Computed values

1. MgSnGe₂N₄ in #8: DFT-LDA (remark: doubtful) harmonic average of the effective mass of holes over crystal directions 0.779 m₀